We ran ωB97X-D3(BJ) on gaseous GeH3(OMe)⁻ (doublet, anion of: methoxygermane) (remark: the ion is at best metastable) and found that its maximum Hirshfeld spin population (α − β) of one monoatomic hydrogen ligand on the central germanium is 0.17 and its Hirshfeld spin population of the methoxide ligand is 0.21. We ran r2SCAN-D4//ωB97X-D3(BJ) on the gas-phase dissociative electron attachment e⁻ + Ga(EtCp)Me2 → Ga(EtCp)Me⁻ (rearranged) + CH3 (remark: not checked against measurements) and found that its thermodynamic threshold (T = 0 K) is 1.39 eV. We ran scalar-relativistic r2SCAN on the isolated neutral Rh–Ta diatomic system (lowest-energy electronic solution found) and found that its energy of the HOMO with the atoms 0.8 Å apart is -4.54 eV, its energy of the HOMO with the atoms 0.9 Å apart is -4.53 eV, its energy of the HOMO with the atoms 1 Å apart is -4.40 eV, its energy of the HOMO with the atoms 1.1 Å apart is -4.27 eV, its energy of the HOMO with the atoms 1.2 Å apart is -3.87 eV and its energy of the HOMO with the atoms 1.3 Å apart is -3.63 eV. We ran r2SCAN+rVV10 on the etch step (*Si)3Si• + NF3(g) → (*Si)3SiF + NF2(g) (the dangling bond taking F from NF3) on H/Si(111) at a coverage of one H on every top-layer Si atom (lateral cell size: 1.15 nm²) and found that its change in outward dipole moment per cell from the initial surface to the transition state is 0.01 e Å, its Hirshfeld charge on the reacting Si atom at the transition state is 0.04 e, its Hirshfeld charge on the reacting N atom at the transition state is 0.21 e, its Hirshfeld charge on the reacting F atom at the transition state is -0.12 e and its Δμ$_⊥$ per cell (outward positive, post-step minus pre-step surface, any gas product gone) is -0.12 e Å. We ran CCSD(T) with measured sublimation enthalpies and rev-vdW-DF2's formation energy of the solid on the reaction of Rh(CH$_2$CHCH$_2$)$_3$(g) with Al(CH$_3$)$_3$(g) to give RhAl(s), 2 CH$_3$CHCH$_2$(g) and 3 C$_2$H$_4$(g) and found that its 298 K reaction enthalpy is -2.08 eV. We ran r2SCAN on an O atom (bonded to 3 In and 1 Zn; 3.37 Å from the defect) at an O vacancy (charge 0; the missing O was bonded to 4 In; nearest metals In at 1.9 Å, In at 2.1 Å, In at 2.2 Å, In at 2.4 Å and Zn at 3.5 Å) in amorphous indium-zinc oxide (1:1 In:Zn) (remark: not checked against measurements; a learned potential made the glass; it may ionize in a larger cell; with the core hole its sign may differ) and found that its initial-state O 1s core-level shift (CLS) from the mean O binding energy in the defect-free film is -0.36 eV and its initial-state O 1s core-level shift (CLS) from the same atom's binding energy in the pristine structure is -0.15 eV. We ran HSE06 on Mg-doped wurtzite ZnO with Mg on 50% of cation sites, confined to alternate (0001) planes (no external stress, supercell composition Zn$_{24}$Mg$_{24}$O$_{48}$) (remark: the same calculation in r2SCAN+rVV10 missed its lab check) and found that its basal-plane high-frequency permittivity ε$_∞$,11, 3 ∥ c is 3.20 and its ion-clamped dielectric constant parallel to c is 3.20. We ran r2SCAN-D4//ωB97X-D3(BJ) on the gas-phase dissociative electron attachment e⁻ + Ge(SiMe3)Cl3 → GeCl3⁻ + SiMe3 (remark: not checked against measurements) and found that its thermodynamic threshold (T = 0 K) is -0.53 eV. When the isolated neutral In–Cs diatomic system (lowest-energy state found, classical scattering from the repulsive branch, as a function of c.m. collision energy) is calculated with scalar-relativistic PBE0 (remark: not checked against measurements), the momentum transfer cross-section σ$_{mt}$ at a collision energy of 100 eV is 5.93 Å², the momentum transfer cross-section σ$_{mt}$ at a collision energy of 300 eV is 3.72 Å², the momentum transfer cross-section σ$_{mt}$ at a collision energy of 1000 eV is 2.11 Å² and the momentum transfer cross-section σ$_{mt}$ at a collision energy of 3000 eV is 1.13 Å². When a Ga atom (bonded to 5 O at 1.89 to 1.96 Å) in amorphous 2:1:1 indium-gallium-zinc oxide (sample 2, generated by quenching, no defect introduced) is calculated with r2SCAN with semicore states (remark: such values missed their lab check; a learned potential made the glass), the quadrupole interaction constant C_Q of the ⁷¹Ga nucleus is 13.6 MHz. When gaseous MoOCl(OMe)⁻ (doublet, anion of: chloro(methoxo)oxomolybdenum) is calculated with B2GP-PLYP-D3(BJ)//ωB97X-D3(BJ), the ΔE$_{el}$(doublet → quartet) is 0.37 eV. When 2L-ZrSe$_2$ (antiparallel, AbC AcB → AbC BaC sliding) (P$_⊥$ = 1 GPa, sites bottom → top, anions uppercase) is calculated with optB86b-vdW (remark: not checked against measurements; sensitive to the choice of valence shells), the sliding energy barrier is 19.03 meV per unit cell, the sliding barrier per area ΔE/A is 1.552 meV/Å² and the ideal interlayer shear strength is 358 MPa. When the reaction Si-O + NH3 → Si-NH2 + H-O of one molecule with one Si-O bond in Si$_{36}$F$_8$O$_{68}$ model of FSG (SiOF) containing 7 atom % F (lowest obtained in a survey of bonds of the same type) is calculated with r2SCAN on r2SCAN+rVV10 geometries (remark: the same calculation in r2SCAN+rVV10 missed its lab check on reaction energies; the glass is a bond-switching model), the ΔE$_r$ with respect to the isolated gas molecule and the empty glass host (exothermic if < 0) is 0.15 eV. When an O atom (bonded to 1 In and 2 Zn; 3.49 Å from the defect) at an O vacancy (charge 0; the missing O was bonded to 4 In; nearest metals In at 1.9 Å, In at 2.0 Å, In at 2.6 Å, In at 2.6 Å and In at 3.6 Å) in amorphous 3:1:1 indium-gallium-zinc oxide is calculated with HSE06 on r2SCAN geometries (remark: such values missed their lab check; a learned potential made the glass), the C_Q(¹⁷O) is 2.62 MHz. We ran RPBE on Pb substituting for Al at the Σ5 (210)[001] symmetric tilt grain boundary in fcc Al (one Pb atom per 0.18 nm² of boundary, pulled along its normal at 0 K with the lateral lattice held, 32-site bicrystal 4.0 Å across at its narrowest with boundaries 15 Å apart, strain counted from the clean bicrystal's length, tension positive) and found that its stress along the loading direction at 16.5% strain is 4.4 GPa. We ran r2SCAN ΔSCF on an O atom (neighbours Ga at 1.84 Å (which has 5 O), Ga at 1.84 Å (4 O), Ga at 2.07 Å (4 O); 2.46 Å from the defect) at an O vacancy holding one H (charge -1; as H on metal; the missing O was bonded to 3 Ga; nearest metals Ga at 1.5 Å, Ga at 1.7 Å, Ga at 1.9 Å, Ga at 3.3 Å and Ga at 3.5 Å) in amorphous gallium-zinc oxide (5:1 Ga:Zn) (remark: not checked against measurements; a learned potential made the glass; metals trap two of the electrons, and in HSE06 such forms are almost never as stable as charge +1; without the cell's charged background, about 0.2 eV higher per unit of positive charge) and found that its O 1s core-level shift (CLS) from the mean O binding energy in the pristine film is -0.36 eV. We ran r2SCAN+rVV10 on a top Al atom (originally bonded to 5 F) carrying 2 C2H5 (the surface has 2 F fewer) on α-AlF3(01-12) at its fivefold site (1.92 nm² cell) and found that its q$_{Bader}$(Al) is 2.46 e, its total Bader charge of the ligands is -1.49 e, its outward displacement of the Al atom is 2.12 angstrom, its shortest surface bond of the Al atom is 1.79 angstrom and its number of unbroken bonds between the Al atom and the surface is 2. When C2H2 adsorbed on Rh(111) precovered with 23.8 B per nm² (1.01 nm² cell) is calculated with optB88-vdW//rev-vdW-DF2 (remark: the same calculation in rev-vdW-DF2 missed its lab check on clean surfaces; the surface itself rearranges; the layer rearranges into a lower form than its reference; the layer has a lower arrangement that the search missed), the E$_{ad}$ (negative = bound) is -3.48 eV and the change in E$_{ads}$ with respect to the pristine surface (positive = less strongly bound) is -0.77 eV. When TaN (Fm$\bar{3}$m) (shear plane (111), shear direction [11$\bar{2}$], remaining stresses zero) is calculated with r2SCAN (remark: in r2SCAN the structure is unstable, or nearly so, even before it's strained), the strain perpendicular to the slip plane at a shear strain of 1.4% is 0.0 %, the strain perpendicular to the slip plane at a shear strain of 3.5% is 0.0 %, the strain perpendicular to the slip plane at a shear strain of 7% is 0.4 %, the strain perpendicular to the slip plane at a shear strain of 8.8% is 0.9 %, the strain perpendicular to the slip plane at a shear strain of 9.6% is 1.3 % and the strain perpendicular to the slip plane at a shear strain of 10.5% is 1.9 %. When the reaction O-H* + Hf(OtBu)4 → O-Hf(OtBu)3* + tBuOH (Hf(OtBu)4 = tetrakis(tert-butoxo)hafnium) at a full inhibitor layer of trimethoxy(propyl)silane (bound by Si(nPr)(OMe)3 + H* → SiC5H13O2* + CH4O; 2.8 per nm²), less one molecule per cell, on amorphous SiO$_2$ surface with an OH density of 4.1 nm⁻² (1.45 nm² periodic slab model) is calculated with rev-vdW-DF2//r2SCAN+rVV10 (remark: not checked against measurements; crowded by its periodic images; one patch of a glass that a learned potential made; the slab has a lower form), the reaction barrier from the adsorbed state is 1.92 eV. We ran LAK on r2SCAN geometries on a Zn atom (bonded to 4 O; 3.89 Å from the defect) (the higher in coupling of 2 such) at interstitial H (charge +1; as a hydroxyl; nearest metals Zn at 2.6 Å, Zn at 2.7 Å, Zn at 2.8 Å, Zn at 3.0 Å and Zn at 3.0 Å) in amorphous gallium-zinc oxide (1:5 Ga:Zn) (remark: such values missed their lab check; a learned potential made the glass; includes a lasting rearrangement of the glass) and found that its ⁶⁷Zn quadrupole coupling constant (C_Q) is 17.8 MHz. We ran r2SCAN on amorphous gallium zinc oxide (Ga:Zn = 1:1 in atomic ratio) with interstitial hydrogen (average of O sites with first-shell composition Ga2Zn2) (remark: a learned potential made the glass; not checked against measurements) and found that its ΔE$_{site}$ relative to the average oxygen site (charge +1) is 0.17 eV. We ran ωB97M-V/SMD//B3LYP-D4 with no outer waters on the aqueous conversion of [Ce(C6H4O2)(OH)(H2O)4] (distorted pentagonal bipyramidal, doublet, ligand bound by 2 phenolic O) to [Ce(C6H4O2)(OH)(H2O)2] (trigonal bipyramidal, doublet, ligand bound by 2 phenolic O) (balanced by liquid water; ligand, in any protonation state: catecholate) (remark: not checked against measurements) and found that its standard-state Gibbs free energy change (25 °C) is -2.2 kJ/mol. We ran HSE06 on Ga on C's site in C (Fd-3m) (in its lowest form at each charge) and found that its charge-state transition level (0/+) referenced to the VBM is 0.07 eV, its pressure coefficient of ε(+1/0) − E$_V$ is 0 meV/GPa and its pressure coefficient of E$_C$ − ε(+1/0) is 5 meV/GPa. When a Hf$_{\mathrm{Al}}$ center in theta-Al$_2$O$_3$ (lowest formation energy configuration for each q) is calculated with DD-r2SCAN (remark: not checked against measurements), the relaxation volume at charge -1, Fermi level at the top of the valence band is 12.8 Å3, the relaxation volume at charge -1, Fermi level at the bottom of the conduction band is 5.5 Å3, the rate of change of the formation energy with equibiaxial tensile strain in (001), charge -1, Fermi level at the top of the valence band is -301 meV/% and the linear coefficient of E$_f$(ε) for uniaxial stress in the [100] direction, ε > 0 in tension, charge state -1, ε$_F$ at the VBM is -108 meV/%. When a Nb$_{\mathrm{Ga}}$ center in InGaZnO$_4$ (P2/m) (ordered cations, ground-state configuration in each charge state) is calculated with DD-r2SCAN (remark: not checked against measurements), the lowest of the three principal elastic dipole components, charge +2, Fermi level pinned to the VBM (positive = lattice dilation) is 6.4 eV, the intermediate principal value of the force dipole tensor (elastic dipole, positive for dilation of the crystal) in the +2 charge state, E$_F$ at the valence band top is 9.3 eV and the maximum eigenvalue of the elastic dipole tensor P$_{ij}$ for q = +2 and E$_F$ = E$_{VBM}$ (positive = expansive) is 20.6 eV. We ran r2SCAN on MgCu2-type Al$_2$Lu (crystal structure from r2SCAN) and found that its average carrier speed at the Fermi level is 5.44 ×10⁵ m/s. We ran HSE06 on In-doped wurtzite AlN with In on 8.33% of cation sites, filling adjacent (0001) planes one after another (no external stress, supercell composition Al$_{44}$In$_4$N$_{48}$) (remark: this method missed its lab check) and found that its calculated VBM–CBM gap (counting any defect levels) is 4.55 eV. When Ga on Cd's site in zinc-blende CdS (F-43m) is calculated with r2SCAN with HSE06 band edges (remark: a further charge may be stable; this method missed its lab check), the highest stable defect charge state is 1 e and the minimum stable charge state is 0.00 e. We ran ωB97M-V/SMD//B3LYP-D4 on the third transition state in the aqueous cleavage of the Si-H bond of Si(SiH3)3-H (a cluster model of silicon) by OH⁻ with N(CH3)4⁺ (3 further explicit waters, etchant at 1 mol/L, its parts already together, associative path; at this point: 2 H transfers) and found that its intrinsic atomic orbital partial charge on the central silicon atom is 0.52 e and its leaving H atom charge (IAO) is -0.44 e. We ran r2SCAN on the 90-degree Shockley partial in AlP (F$\bar{4}$3m) (Burgers vector 1/6⟨112⟩, line along ⟨110⟩, glide plane (111), core structure: glide set, with the single-period reconstruction, dipole array with cores 19 Å apart) (remark: not checked against measurements; the cell has little or no gap, so it may not be converged) and found that its smallest Al-P bond distance at the Al core is 2.32 angstrom, its length of the most extended aluminum–phosphorus bond at the aluminum core is 2.48 angstrom and its Al–Al bond distance in the Al core is 2.62 angstrom. When the gas-phase protolysis Ni(CH2CHCH2)Cp + HCOOH → Ni(HCOO)Cp + CH3CHCH2 is calculated with PBE0-D3(BJ)//ωB97X-D3(BJ) (remark: the same calculation in ωB97M-V missed its lab check on activation energies), the Δ‡H at 298 K (triplet PES, referenced to separated reactants) is 22.3 kJ/mol.